Computed values

AgSbP2Se6 in P-31c
functional: HSE06
calculated minimum vertical gap between the valence and conduction bands: 1.89 eV